compound, symmetry, system, theory, remark, result, measured
Hf2O, P42/mnm, -, r²SCAN, -, ρ_calc 13.39 g/cm3; average nearest-neighbor distance 2.174 angstrom; a-axis lattice constant 5.327 angstrom; c lattice constant 3.259 angstrom; average nearest-neighbor distance at the 3-coordinate Hf site 2.244 angstrom, -
Mo2O3, R-3c, -, HSE12s, -, calculated Eg 0.00 eV, -
gray Se, -, -, QSGW, -, calculated Eg 1.95 eV, "band gap 1.84 eV (gray, helical chains)"
In5P2AsSb2, R3m, -, r²SCAN, -, lowest q = 0 optical phonon frequency ν_opt (minus sign if imaginary) 28.35 cm⁻¹, -
AlBN2, Pmn21, at a pressure of 8 GPa, vdW-DF3-opt1, -, calculated Eg 4.12 eV, -
MgHfNi2, Fm-3m, -, optB88-vdW, -, lowest q = 0 optical phonon frequency ν_opt (minus sign if imaginary) 135.2 cm⁻¹, -
In3Al3NP5, P3m1, at a pressure of 4.5 GPa, HSE06, -, calculated Eg 0.37 eV, -
TlO3Cl, R3m, -, SevenNet-l3i5 (machine-learned potential), doubtful: it relaxed to a cell whose proportions differ from the given one's by over 8%, cell volume per atom 18.9 Å³ per atom, -